Computed values

- Al_Si substitutional impurity at the TiN(111)∥Si(111) interface, 1.95×10¹⁴ cm⁻²: HSE (remark: a lone dopant may differ; an idealized interface; the same calculation in r2SCAN failed its lab check) electron Schottky barrier height shift, doped minus undoped 0.13 eV
- Au(001)/GaAs(001) interface with Al on the Ga site, 1.56×10¹⁴ cm⁻²: HSE (remark: a coarse k-mesh; an idealized interface; the same calculation in r2SCAN failed its lab check on Si and Ge) electron Schottky barrier height shift, doped minus undoped 0.03 eV
- substitutional Si on the Ga site at the Pd(001)/GaN(0001) interface, 1.42×10¹⁴ cm⁻²: HSE (remark: carriers limit the shift; a coarse k-mesh; a lone dopant may differ; an idealized interface; the same calculation in r2SCAN failed its lab check on Si and Ge) electron Schottky barrier height shift, doped minus undoped -0.68 eV